PBEsol on HSE06 geometries run on Si, Cd_i, charge +1, spin 1/2, about Td symmetry, nucleus: Si with 4 Si at 2.35 to 2.36 Å, 4.55 Å from the atom with the most spin, mean of 12 alike (remark: this charge is never the stable one; probably depends on the cell's size; the isotropic part lacks core polarization) finished: ²⁹Si isotropic hyperfine coupling constant = -1.19 MHz, silicon-29 dipolar hyperfine coupling constant (A∥ − A_iso)/2 = -0.74 MHz